Simulation summary

- Si: the Si(001) surface with 2 Sn and 1 H added, structure 5a5961: PBEsol energy from the start 0.34 eV